Calculated properties

HfO2 in Pca21, F on O's site next to Sr on Hf's site, in its lowest form at each charge by HSE06 (remark: not checked against measurements) -> thermodynamic transition level ε(-1/-3) relative to the valence band maximum at a hydrostatic volumetric strain of -1.5% 5.785 eV, thermodynamic transition level ε(-1/-3) relative to the valence band maximum at a hydrostatic volumetric strain of +1.5% 5.724 eV, (-1/-3) charge transition level above the VBM at -2% biaxial strain in the (001) plane 5.703 eV, (-1/-3) charge transition level above the VBM at +2% biaxial strain in the (001) plane 5.749 eV, defect level E(-1/-3) − E_v, uniaxially stressed along [100] to -1% strain 5.739 eV, defect level E(-1/-3) − E_v, uniaxially stressed along [100] to +1% strain 5.764 eV
amorphous SiO2 (low density), one NO molecule, at one cell's lowest site, centred 3.27 Å from the nearest atom of the undisturbed glass, closest contact N to O 3.06 Å by rev-vdW-DF2 on r2SCAN+rVV10 geometries (remark: not checked against measurements; the glass is a bond-switching model; the search can miss sites where the gas takes an electron or reacts) -> solution energy E_sol (gas-phase reference, negative = bound) -0.31 eV
h-BN in P6_3/mmc, N antisite on the B site, at the measured lattice, charge -1, spin 1/2, about Cs symmetry by HSE06 (remark: a lower, rearranged state exists) -> integrated spin density summed over all B sites 0.15 electrons, integrated spin density summed over all N sites 0.85 electrons
ZB InP, pair made of a P antisite on the In site and Mg incorporated on the In sublattice, charge +1, Cs symmetry, local vibrational mode: the 9th highest of 12 found about its light atoms, in a phonon gap by r2SCAN (remark: its lab check passed, but had no case like this; further local modes may be missing) -> Δω_harm (²⁴Mg → ²⁶Mg at the defect Mg) -2.2 cm⁻¹
InCl2(H2O)–OIn(OH)2(H2O) + H2O (aqueous In–O cleavage, In2O3 cluster model), 3 further explicit waters, in pure water, hydrolysis by B3LYP-D4/C-PCM (remark: this method missed its lab check; the metal has fewer neighbors than in many solids, so may react far more easily than its film; the metal may hold too few waters; ωB97M-V's barriers on metals are below measured ones; forms with a further bridge, which can be much lower, were left out) -> free energy difference at 25 °C between the two points that fix the ωB97M-V barrier (upper minus lower) 43.5 kJ/mol
aqueous-phase Si–H scission of SiH(OH)2-H by the OH⁻ ion, 3 further explicit waters, etchant at 1 mol/L, associative path by LC-ωPBE-D3(BJ)/SMD//B3LYP-D4 (remark: this method missed its lab check; the change with temperature is unreliable) -> decadic logarithm of the Eyring–Polanyi rate per bond in s⁻¹ at 80 °C with etchant at 1 mol dm⁻³ 4.3
HCOOH(ads) → HCOO(ads) + H(ads) on Mo(110) at a C6H6 precoverage of 1.7 nm⁻², 1.75 nm² cell by rev-vdW-DF2 (remark: this method missed its lab check on clean surfaces' barriers) -> barrier height from the adsorbed reactant to the transition state 0.51 eV, reverse barrier referenced to the products adsorbed separately 1.71 eV
argutite (GeO2), pair made of an O vacancy and Si incorporated on the Ge sublattice, charge +1, spin 1/2, about C2v symmetry, nucleus: Ge with 5 O at 1.83 to 1.90 Å, with the most spin, mean of 2 alike by PBEsol on HSE06 geometries (remark: this charge is never the stable one; the isotropic part lacks core polarization) -> ⁷³Ge Fermi contact hyperfine interaction -206 MHz, uniaxial part (A∥ − A_iso)/2 of the Ge-73 hyperfine tensor -5.87 MHz
polar orthorhombic (Pca21) ZrO2, (011) film at 0% biaxial strain, uniform polarization reversal with the polar and spacer layers swapping roles by HSE06 on r2SCAN+rVV10 geometries -> calculated E_g (at the transition state) 5.85 eV
Ge(110), with one H on each top Ge atom, etch step (*Ge)(*GeH)2GeF + HF(g) + H2O(g) → (*GeH)2GeF2 + *GeH + H2O(g) (HF breaking the Ge-Ge back bond, with H2O as the proton's relay), 1.36 nm² cell by HSE06-D3(BJ)//r2SCAN+rVV10 (remark: not checked against measurements) -> energy change on co-adsorbing the two unreacted molecules (negative means bound) -0.89 eV, reaction energy ΔE_r (free reactants → free products) 0.13 eV, ΔE_rxn from isolated reactants to adsorbed products (before desorption) 0.07 eV, energy required to desorb the volatile reaction product 0.05 eV
reaction TiCpCl3(g) + 7 SiH2I2(g) → TiSi2(s) + CpH(g) + 7/2 SiI4(g) + 3/2 SiCl2(g) + 13/2 H2(g) by rev-vdW-DF2 (remark: this method missed its lab check, putting depositions too far uphill) -> E_elec(products) − E_elec(reactants) 2.50 eV, reaction free energy at 200 °C with each gas at 1 bar 0.27 eV, reaction free energy at 300 °C with each gas at 1 bar -0.14 eV, reaction free energy at 400 °C with each gas at 1 bar -0.55 eV
gaseous Fe(CO)3(py), name: tricarbonyl(pyridine)iron by binary-encounter-Bethe (BEB) theory on G0W0 levels//ωB97X-D3(BJ) (remark: not checked against measurements) -> maximum total electron-impact ionization cross section 27.0 Å², electron energy at the ionization cross section maximum 86 eV
TiC in Fm-3m, Sn incorporated on the Ti sublattice, rich limits set by the pure elements or spontaneous vacancies, ignoring other compounds by r2SCAN (remark: not checked against measurements) -> heat of solution of bulk tin at the Ti-rich limit 5.23 eV, heat of solution of bulk tin at the C-rich limit 4.43 eV
the transition state in the aqueous cleavage of the Ti-O bond of Ti(OH)3-OTi(OH)3 (a cluster model of TiO2) by water, no further explicit waters, etchant at 1 mol/L, hydrolysis; at this point: Ti-O breaks by ωB97M-V/SMD//B3LYP-D4 -> WBI(Ti–O_leaving) 0.07, IAO charge on the central Ti atom 1.52 e, leaving-oxygen IAO charge -0.77 e
SiH4 adsorbed on Si-terminated NiSi2(111) precovered with 13.0 Ni per nm², 1.15 nm² cell by rev-vdW-DF2 (remark: this method missed its lab check on clean surfaces) -> adsorption energy ΔE_ads (exothermic negative) -1.53 eV
wurtzite AlN in P6_3mc, pair made of Sc incorporated on the Al sublattice and O incorporated on the N sublattice, charge +1 by r2SCAN (remark: such values missed their lab check) -> initial-state N 1s core-level binding energy shift relative to the pristine crystal, averaged over 2 atoms at 2.6 Å from the defect center (lower value of 2 inequivalent site types at that distance) 0.32 eV, initial-state N 1s core-level binding energy shift relative to the pristine crystal for an atom 2.6 Å from the defect center (higher value of 2 inequivalent site types at that distance) 0.45 eV, initial-state N 1s core-level binding energy shift relative to the pristine crystal for an atom 2.8 Å from the defect center 0.96 eV, N 1s core-electron binding energy shift ΔCEBE referenced to defect-free bulk (initial-state model, mean of 4 atoms at a distance of 3.2 Å from the defect centre) 0.67 eV, N 1s core-electron binding energy shift ΔCEBE referenced to defect-free bulk (initial-state model, mean of 2 atoms at a distance of 3.5 Å from the defect centre) 0.57 eV, N 1s core-electron binding energy shift ΔCEBE referenced to defect-free bulk (initial-state model, mean of 2 atoms at a distance of 3.8 Å from the defect centre) 0.51 eV
reaction Rh(C2H4)2(acac)* → Rh(C2H4)(acac)* + C2H4* on Rh(100), acac: acetylacetonate by r2SCAN+rVV10//rev-vdW-DF2 (remark: this method puts whole depositions too far uphill) -> reaction energy with each species adsorbed separately -0.93 eV
scission of the Si-N bond of SiF3-NHSiH3 (a Si3N4 model cluster) by NH2O⁻ in aqueous solution, 3 further explicit waters, etchant at 1 mol/L, associative path by ωB97M-V/SMD//B3LYP-D4 (remark: this method missed its lab check) -> Gibbs free energy change ΔG on going from the separated reactants to the second TS (Si–O bond formation) at 25 °C -20.1 kJ/mol
substitutional H on an O site in amorphous gallium tin oxide (Ga/Sn = 1/1) by HSE06 (remark: a learned potential made the glass; not checked against measurements; leaves out levels buried in the valence band; some of its traps are shallow in r2SCAN, and may ionise in a larger cell) -> σ of the occupied KS defect level over sites, charge -1 0.35 eV
nitrogen dangling bond with three Ga neighbours plus an added F atom, near the interface of SiO2 grown on the polar faces of Al0.25Ga0.75N, 1.1 Å into the Al0.25Ga0.75N from interface 2, the N face, (000-1), of Al0.25Ga0.75N against SiO2 by TASK (remark: one site in one model; shallow levels aren't counted; a lower structure may be missing; the passivant doesn't stay bonded at the defect; the defect moves or rebonds away from this site; the carrier is trapped on other atoms nearby) -> most stable defect charge state with the Fermi energy at the valence-band maximum of Al0.25Ga0.75N 1 e, q (E_F at Al0.25Ga0.75N CBM) -2 e
transition state of the gas-phase abstraction Co(acac)2 + O → Co(CH3C(O)CHC(CH2)O)(acac) + OH, sextet path; acac: acetylacetonate by ωB97X-D3(BJ) -> imag. freq. (abs. value) 1564 cm⁻¹, length of the additional Co-O bond between the two reactants 1.69 Å, Co-O MBO (additional reactant–reactant bond) 1.46, net Hirshfeld charge on the first reactant moiety 0.36 e, fragment spin population of reactant 1 4.31
TaB2 in P6/mmm, vacancy-assisted Ti migration, on Ta's site, paired with a vacancy of Ta by PBEsol on r2SCAN geometries (remark: not checked against measurements) -> solute–vacancy binding energy (positive = attractive) -0.02 eV
gaseous ScCp2Br, name: bromobis(cyclopentadienyl)scandium by binary-encounter-Bethe (BEB) theory on Hartree-Fock orbitals with an ωB97M-V threshold (remark: not checked against measurements) -> total ionization cross section at an incident electron energy of 10 eV 0.550 Å², total ionization cross section at an incident electron energy of 12 eV 2.57 Å², total ionization cross section at an incident electron energy of 15 eV 5.74 Å², total ionization cross section at an incident electron energy of 20 eV 11.7 Å², total ionization cross section at an incident electron energy of 30 eV 20.3 Å², total ionization cross section at an incident electron energy of 50 eV 27.1 Å²
Al(CH3)2Cl adsorbed on Al/Ni-terminated NiAl(110) precovered with 1.2 iPr-amd per nm², 1.64 nm² cell, iPr-amd: N,N'-diisopropylacetamidinate by RPBE//rev-vdW-DF2 (remark: the same calculation in rev-vdW-DF2 missed its lab check on clean surfaces; the clean surface's cell may differ in width) -> adsorption energy difference from the bare surface (positive if weaker) 1.23 eV